When [Ir(C2H3O2)(H2O)5]²⁺ dissolved in water (octahedral, singlet, ligand bound by 1 carboxyl O; ligand, in any protonation state: acetate) is calculated with B3LYP-D4/C-PCM with no outer waters, the highest harmonic wavenumber is 3767 cm-1.
When aqueous [MnBr(H2O)5]⁺ (octahedral, sextet) is calculated with B3LYP-D4/C-PCM with no outer waters, the highest harmonic wavenumber is 3833 cm-1.
When [Ru(C2H8N2)3]³⁺(aq) (octahedral, doublet, ligand bound by 6 amine N; ligand, in any protonation state: ethylenediamine) is calculated with B3LYP-D4/C-PCM with no outer waters, the highest harmonic wavenumber is 3516 cm-1.
When [Ba(C4H4O6)(H2O)6](aq) (distorted tricapped trigonal prismatic, singlet, ligand bound by 2 alcohol OH and 1 carboxyl O, protonated at coordinated alcohol O ×2; ligand, in any protonation state: L-tartrate) is calculated with B3LYP-D4/C-PCM with no outer waters, the highest harmonic wavenumber is 3850 cm-1.
When [Ba(C2O4)(H2O)8](aq) (tricapped trigonal prismatic, singlet, ligand bound by 1 carboxyl O; ligand, in any protonation state: oxalate) is calculated with B3LYP-D4/C-PCM with no outer waters, the highest harmonic wavenumber is 3848 cm-1.
We ran B3LYP-D4/C-PCM with no outer waters on [WF2(OH)2(H2O)2](aq) (distorted octahedron, S = 1) and found that its highest harmonic wavenumber is 3813 cm-1.
We ran B3LYP-D4/C-PCM with no outer waters on aqueous [Ru(C2H6O7P2)(H2O)4] (octahedral, singlet, ligand bound by 2 phosphoryl O, protonated at alcohol O and phosphoryl O ×2; ligand, in any protonation state: 1-hydroxyethane-1,1-diphosphonate) and found that its highest harmonic wavenumber is 3800 cm-1.
We ran B3LYP-D4/C-PCM with no outer waters on [Fe(C2H8N2)2(H2O)2]²⁺ dissolved in water (octahedral, quintet, ligand bound by 4 amine N; ligand, in any protonation state: ethylenediamine) and found that its highest harmonic wavenumber is 3838 cm-1.